Calculated properties

Crystal  Symmetry  Method  Remark  Result  experiment
monoclinic titanium(II) oxide  -  r²SCAN  -  density 4.95 g/cm³; energy above competing phases 55 meV/atom; cohesive energy 6.51 eV/atom; states at Fermi level 0.12 per eV per atom  density 4.93 g/cm³ (α, monoclinic, theoretical density); TiO (cubic, Fm-3m): cohesive energy 6.42 eV per atom (atomization enthalpy at 298 K, thermochemical cycle)
CuHgInTe3  C2221  r²SCAN  without spin-orbit coupling  calculated band gap 0.09 eV  -
monoclinic KScH2As2O8(22-1) slab  C2/c, #15  r2SCAN+rVV10  perhaps lowered by a distortion  surface energy 0.58 J/m2  -
hexagonal CrCo3  P-6m2, #187  OFR2  -  energy of formation 0.11 eV/atom  -
cubic Pd7Te  Fm-3m, #225  r²SCAN  -  energy of formation -0.12 eV/atom  -
triclinic VSb3O7  P-1, #2  r2SCAN+rVV10  -  volume 15.6 Å³/atom  -
rhombohedral HfZr3C2(0001) slab  R-3m, #166  r²SCAN  -  surface energy 2.33 J/m2  -
tetragonal KInSe2  I-42d, #122  HSE06+D3  -  energy of formation -1.02 eV/atom  -
tetragonal Al2GeSe  I-42d, #122  r²SCAN  -  lattice thermal conductivity along a at 300 K by the Boltzmann equation in r2SCAN 22.82 W/(m K); lattice thermal conductivity along b at 300 K by the Boltzmann equation in r2SCAN 22.82 W/(m K); lattice thermal conductivity along c at 300 K by the Boltzmann equation in r2SCAN 21.59 W/(m K); free path beyond which half of the heat is carried at 300 K by the Boltzmann equation in r2SCAN 225.9 nm; mean lattice thermal conductivity with one isotope of each element at 300 K by the Boltzmann equation in r2SCAN 23.84 W/(m K); share of the heat-carrying phonons' scattering that is by four-phonon collisions at 300 K by the Boltzmann equation in r2SCAN 9.4 %  -
cubic PaCu2In  Fm-3m, #225  r²SCAN  -  energy of formation -0.10 eV/atom  -
orthorhombic Zr3RhO  Cmcm, #63  r2SCAN+rVV10  -  energy of formation -1.57 eV/atom  -
Bi2SbTe3  P-3m1  r2SCAN+rVV10  -  density 7.47 g/cm³; energy above competing phases 7 meV/atom; cohesive energy 2.78 eV/atom; states at Fermi level 0.02 per eV per atom  -